Pd in place of one Si atom in the top plane of the Si-terminated NbSi2(10-12) surface by rev-vdW-DF2 (remark: metastable, as the impurity lies lower away from the site) => z(Pd) − z(top atoms of clean surface) 0.27 Å, off-center displacement of Pd 0.29 Å, r(Pd–nearest Si) 2.69 Å, r(Pd–nearest Nb) 2.72 Å, partial charge on Pd from Bader analysis -0.56 e, Δr_max (host atoms) 0.10 Å
indium mononitride (InN), Ti_In defect, q = +1, defect density 1×10²⁰ cm⁻³, without phonon-carrier scattering, orientational average by r2SCAN + T-matrix and Boltzmann transport (remark: this method missed its lab check on dopants that give free carriers) => phonon thermal conductivity at room temperature with the defect's mass mismatch but unchanged force constants 77.4 W/(m K)
GaSb:Cd (F-43m, [Cd] = 1.1×10²¹ cm⁻³, 6.25% of the Ga sublattice), ordered neutral dopants, r2SCAN+rVV10 lattice parameters of the pristine host, spin-orbit coupling neglected by LAK on r2SCAN geometries (remark: not checked against measurements) => free-hole-to-acceptor ratio p/NA 1
N-substituted O site at the (-111) twin boundary of monoclinic-phase HfO2, substituting on the most open O site, charge -1, one solute atom per 1.32 nm² by DFT (r2SCAN) (remark: not checked against measurements; no finite-size charge correction; the two grains differ in potential) => solute binding energy relative to a substitutional site in bulk HfO2, negative if bound 0.15 eV
the aqueous oxidation of the Ge-Ge bond of Ge(GeH3)2(OH)-GeH3 (a cluster model of germanium) by ClO⁻, 3 further explicit waters, etchant at 1 mol/L, one-step oxidation by ωB97M-V/SMD//B3LYP-D4 (remark: this method missed its lab check; only the oxidant's O transfer was searched, and its Cl transfer may be much faster; ωB97M-V's barriers for Ge and SiGe are far above those from measured etch rates) => Gibbs free energy barrier at 25 °C (largest rise from the reactants or any preceding minimum) 90.0 kJ/mol, log10 of the Eyring rate constant per bond (s⁻¹) at 25 °C and 1 M etchant -3.0, decimal logarithm of the second-order Eyring rate coefficient per bond in dm³ mol⁻¹ s⁻¹ at 25 °C and infinite dilution -3.0
amorphous 2:1:2 indium-gallium-zinc oxide, Zn atom (bonded to 4 O at 1.94 to 2.08 Å), undefected host, quenched structure no. 7 by HSE06 on r2SCAN geometries (remark: such values missed their lab check; a learned potential made the glass) => ⁶⁷Zn NQCC (C_Q) -26.2 MHz
amorphous In-Ga-Zn oxide (In:Ga:Zn = 4:1:1), O atom (bonded to 2 In and 2 Zn; 2.94 Å from the defect) at an O vacancy (charge +2; the missing O was bonded to 3 In and 2 Zn; nearest metals In at 2.3 Å, Zn at 2.5 Å, In at 2.5 Å, Zn at 2.5 Å and In at 2.6 Å) by DFT (r2SCAN) (remark: such values missed their lab check; a learned potential made the glass; includes a lasting rearrangement of the glass) => ¹⁷O NMR quadrupolar coupling parameter C_Q -1.63 MHz, electric-field-gradient (EFG) asymmetry η 0.66
bixbyite diindium trioxide (space group No. 206), Hf_In-Mg_In pair, charge +1, spin 1/2, on the In site with 6 O at a mean 2.18 Å and the In site with 6 O at a mean 2.19 Å, about C1 symmetry, nucleus: In with 6 O at 2.12 to 2.32 Å, 4.82 Å from the atom with the most spin by PBEsol on HSE06 geometries (remark: the isotropic part lacks core polarization) => isotropic part of the ¹¹⁵In hyperfine interaction -73.8 MHz, ¹¹⁵In dipolar hyperfine coupling T (A∥ = A_iso + 2T) 2.71 MHz
AlH3(a) → AlH2(a) + H(a) on the Pt(111) facet by RPBE//rev-vdW-DF2 (remark: this method puts whole depositions too far uphill; a bond is so stretched that an adsorbate may be little more than its pieces) => reaction energy at infinite separation of the adsorbed species -0.30 eV
the reaction Rh(acac)(CO)2* → Rh(CO)2* + acac* on Rh(211) precovered with 5.6 Al per nm², 1.78 nm² cell, acac: acetylacetonate by harmonic transition-state theory on optB88-vdW//rev-vdW-DF2 (remark: the same calculation in rev-vdW-DF2 missed its lab check on clean surfaces' barriers; the barrier may be too high, as the path starts above the reactants' lowest state; may be too fast, as any rise to the separated fragments isn't counted; further bonds break past the saddle) => log10 of the reaction probability per gas-surface collision at 300 °C 0.0
wurtzite AlN (space group P63mc), Sc on Al's site next to interstitial N, charge +1, spin 1, about Cs symmetry, nucleus: N with 1 N at 1.26 Å, 2 Al at 1.91 Å and 1 Sc at 2.44 Å, part of the defect, 1.26 Å from the atom with the most spin by r2SCAN on HSE06 geometries => ¹⁴N NQCC -1.43 MHz, Voronoi spin population of the atom 0.681 electrons
Me-amd release from adsorbed SiI3N(C(CH3)(NCH3))(CH3) to give adsorbed Me-amd and adsorbed SiI3 on Ni/Si-terminated NiSi(010) (axes b < a < c), Me-amd: N,N'-dimethylacetamidinate by optB88-vdW//rev-vdW-DF2 (remark: the same calculation in rev-vdW-DF2 missed its lab check; the path may rise further; only an estimate, as no saddle converged; further bonds break past the saddle) => TS energy vs. gas-phase reactant -1.61 eV
MgO (rock salt) with 4 of Mg substituted by Sc plus 2 Mg-site vacancies in 16 formula units, stress-free C2/m structure, most stable ordering found, pseudocubic frame with a ≤ b ≤ c by DFT (LDA) (remark: not checked against measurements) => a 4.222 Å, b 4.222 Å, c 4.225 Å, volume per formula unit 18.82 Å³, maximum deviation of the cell angles from 90° 0.4 deg
TiN(111) slab capped by a complete layer of NH in place of the next N plane, Br atom (bonded to Hf; accepting an H bond from N; one of 4 alike) of intact adsorbed HfBr4, θ = 1.08 nm⁻² by r2SCAN on r2SCAN+rVV10 geometries (remark: an idealized termination) => ground-state Bader charge of Br -0.61 e, Bader charge of Br with the core hole (hole charge included) 0.05 e, Bader electrons gained by the adsorbate upon core-hole creation (overestimates the charge transfer) 0.45, full span of initial-state Br 3d5/2 XPS shifts within the set of like atoms (highest − lowest) 0.10 eV
alpha-beryllium monoxide, Se_O defect by hybrid DFT (HSE06) => Se–Be nearest-neighbour bond length for charge +1 2.02 Å, magnitude of the Se displacement from its lattice site for defect charge +1 0.03 Å, Se–Be nearest-neighbour bond length for charge 0 1.97 Å, magnitude of the Se displacement from its lattice site for defect charge 0 0.02 Å, Se–Be nearest-neighbour bond length for charge -2 2.01 Å, magnitude of the Se displacement from its lattice site for defect charge -2 0.23 Å
the reaction CHNH2* → NH2* + CH* on Al/Ru-terminated RuAl(110) by rev-vdW-DF2 => C-N bond length in the transition state (breaking bond) 2.04 Å, imaginary frequency of the transition state (magnitude, rigid slab) 372 1/cm, q_ads(TS), net Bader charge -0.92 e, zero-point vibrational energy correction to the forward reaction barrier -0.09 eV
Ru substituting for W at the (112)[1-10] symmetric tilt grain boundary in C11b WSi2, substituting on the most compressed W site, one solute atom per 0.82 nm² by DFT (r2SCAN) (remark: not checked against measurements) => solute binding energy relative to a substitutional site in bulk WSi2, negative if bound -0.39 eV
Al(CH2CHCH2)(CH3) adspecies on the Al termination of NiAl(100) by RPBE//rev-vdW-DF2 (remark: the same calculation in rev-vdW-DF2 missed its lab check; some starts fell apart, so it may be short-lived) => E_f [reference phases: Al(s), CH4(g), H2(g)] 3.08 eV
interstitial H in amorphous In-Hf-O with an In/Hf atomic ratio of 5/1, In–H–In bridge in charge state -1, bonds of 1.72 and 2.22 Å, min. H···O separation 2.46 Å by DFT (r2SCAN) (remark: a learned potential made the glass; this method's wavenumbers just missed their lab check) => ω_max of H (harmonic) 1758 1/cm, QB(H) -0.35 e
amorphous 10:1:1 indium-gallium-zinc oxide, In atom (bonded to 5 O; to 6 O without the defect; 2.18 Å from the defect) at an O vacancy (charge 0; the missing O was bonded to 3 In and 1 Ga; nearest metals Ga at 1.5 Å, In at 2.2 Å, In at 2.2 Å, In at 2.8 Å and In at 3.6 Å) by HSE06 on r2SCAN geometries (remark: such values missed their lab check, which had only other elements; a learned potential made the glass; the structure isn't a minimum in HSE06; includes a lasting rearrangement of the glass) => ¹¹⁵In NQCC (C_Q) -216 MHz
Ti(N(CH3)2)4(gas) + 2 SiH2Cl2(gas) → TiSi2(solid) + 2 HN(CH3)2(gas) + 2 CH3NCH2(gas) + 4 HCl(gas) by ωB97M(2) with measured sublimation enthalpies and rev-vdW-DF2's formation energy of the solid (remark: the same calculation in ωB97M-V missed its lab check) => enthalpy of reaction at 298 K 4.70 eV
the aqueous reaction H2O + Al(OH)2(NHAlF(OH)(H2O))(H2O) → Al(OH)2(NH2)(H2O) + AlF(OH)2(H2O), undissociated molecules at 1 mol/L in pure water, no explicit solvent by PBE0-D3(BJ)/SMD//B3LYP-D4 (remark: checked against only a few measurements) => ΔG_rxn at 25 °C -24.3 kJ/mol
Ge vacancy near the SiO2/Ge(001) interface, 0.8 Å into the Ge from interface 1, at a site bonded to 2 Ge + 2 O by TASK (remark: one site in one model; a nearby site is lower; a lower state of another sort isn't counted; includes a wider rearrangement of the stack; the carrier is trapped on other atoms nearby; not converged with the cell's size; the same calculation in HSE06 missed its lab check) => U_eff = E(q+1) + E(q−1) − 2E(q) at q = -1 0.42 eV
O-precovered Ru(0001) (0.25 ML, hcp sites, 2×2), O atom (bonded to S, and to Ru of the surface) of intact adsorbed SO2, θ = 0.99 nm⁻² by RPBE ΔSCF on r2SCAN+rVV10 geometries => O 1s core-level binding energy relative to EF (calibrated against one experimental peak) 530.35 eV
theta-aluminum(III) oxide, interstitial argon (Ar_i) diffusion, path: the lowest for long-range travel along one line, charge 0 by hybrid DFT (HSE06) (remark: not checked against measurements) => Em 0.34 eV, migration volume ΔVm = ∂Em/∂P 0.1 Å³, dE_m/dε for in-plane biaxial strain, (001) plane (ε > 0 in tension) -12 meV/%, slope of the hopping barrier versus tensile strain for uniaxial loading along [100] 25 meV/%
gas-phase reaction Ti(NH2)3I + NH3 → Ti(NH2)4 + HI by CCSD(T)//ωB97X-D3(BJ) (remark: the same calculation in ωB97M-V missed its lab check on transition metals' reaction enthalpies) => 298 K reaction enthalpy 95.6 kJ/mol
monoclinic zirconium(IV) oxide, Cl_O-Ta_Zr pair, charge 0, spin 1, on the O site with 3 Zr at a mean 2.09 Å, about C1 symmetry, nucleus: Zr with 6 O at 2.03 to 2.26 Å and 1 Cl at 2.61 Å, 3.63 Å from the atom with the most spin by DD-PBE0 on HSE06 geometries (remark: hardly checked against measurements for such a metal; the isotropic part is numerically unsure by about 3 MHz; the isotropic part lacks core polarization) => isotropic component of the ⁹¹Zr hyperfine tensor -4.85 MHz
rearranged form of fluorinated β-Ga2O3(010), with terminal F and bridging F, recoil ejection of O from the surface, momentum imparted along the outward normal to O lying 1.75 Å below the uppermost atom and held to the surface by 3 O-Ga bonds, 1.37 nm² surface cell at 0 K by PBEsol on r2SCAN geometries (remark: not checked against measurements) => unrelaxed binding energy of O (cost of removal as a neutral atom, all atoms fixed) 8.09 eV
zircon-type hafnium(IV) silicate, W_Si defect, using elemental reference phases for the atomic chemical potentials by rev-vdW-DF2 with HSE06 band edges (remark: not checked against measurements) => E_form (EF at midgap) 5.63 eV, stable charge state q at midgap EF 1 e
an extra Cl atom in amorphous Ir45Ta55, mean over cells, no tunneling by r2SCAN + harmonic transition-state theory (remark: not checked against measurements; the glass itself settled at a site, which makes this unsure; a most stable site has a host atom moved to another place, and a lower one may have been missed; an unconverged hop may be higher; a site's energy may be too low, if the glass itself settled; for H in metallic glasses such barriers are mostly above the measured ones; a learned potential made the glass; may be off by several orders of magnitude) => log10 diffusivity (m²/s, 25 °C) -53.1, log10 diffusivity (m²/s, 100 °C) -43.8, log10 diffusivity (m²/s, 400 °C) -27.4
reactant complex of the gas-phase ligand exchange Zr(N(CH3)2)4 + Al(CH3)3 → Zr(N(CH3)2)3(CH3) + Al(N(CH3)2)(CH3)2, 2S+1 = 1 by ωB97X-D3(BJ) => aluminum–nitrogen distance for the bond that the reaction forms 1.93 Å, Mayer bond order of the Al–N bond formed in the reaction 0.53
reaction (Cp)* → cyclo[CCHCHCHCH]* + H* on Si-terminated NiSi2(111) precovered with 5.2 CH3 per nm², 1.15 nm² surface supercell by harmonic transition-state theory on optB88-vdW//rev-vdW-DF2 (remark: the same calculation in rev-vdW-DF2 missed its lab check on clean surfaces' barriers) => log10 of the forward rate coefficient in s⁻¹ at 200 °C -1.1, log10 of the forward rate coefficient in s⁻¹ at 300 °C 1.3, log10 of the forward rate coefficient in s⁻¹ at 400 °C 2.9, log10 of the reverse rate coefficient in s⁻¹ per surface site at 300 °C, for unit coverages of the reacting species 2.2